DFT results

| Crystal | System | Method | Remark | Diffusion energy barrier ΔE<sub>diff</sub> (top of the easiest pathway through the glass, with the lowest-energy site as zero) [eV] |
|---|---|---|---|---|
| TiSi<sub>2</sub>O<sub>6</sub> glass | one CO molecule, at one cell's bottleneck, in a ring of 3 Ti, 4 Si and 7 O atoms, centred 2.13 Å from the nearest atom of the undisturbed glass, closest contact C to O 2.46 Å | PBE0-D3(BJ) on r2SCAN+rVV10 geometries | not checked against measurements; a learned potential made the glass; counted from a lower form of the glass | 1.46 |